DFT results

At the r²SCAN level, tetragonal Ru₅Sc₂B₂Sb (space group P4/mbm, tetragonal) shows a volume of 14 Å^3/atom.